Simulation summary

- free-standing HfO$_{2}$ slab (parent phase: polar orthorhombic Pca21, orientation: (101), cation layers: 6), polar axis c, with 3 H2O taken up on each face and 1 × (H⁺ taken off on the positive face and H⁺ added on the negative face) per 36 Å² cell: r²SCAN+rVV10 (remark: not checked against measurements) polar displacement in the film's middle as a share of the bulk's (along the bulk's direction) 110 %, polar displacement of the cations relative to the anions in the film's middle (in-plane magnitude) 0.213 Å, polar displacement of the cations relative to the anions in the film's middle (toward the positive face) 0.232 Å
- free-standing ZrO$_{2}$ slab (parent phase: polar orthorhombic Pca21, orientation: (010), cation layers: 6), polar axis c, with 1 × (3 O replaced by 2 N) on each face per 27 Å² cell: r²SCAN+rVV10 (remark: not checked against measurements) polar displacement in the film's middle as a share of the bulk's (along the bulk's direction) 124 %, polar displacement of the cations relative to the anions in the film's middle (in-plane magnitude) 0.359 Å, polar displacement of the cations relative to the anions in the film's middle (out-of-plane magnitude) 0.000 Å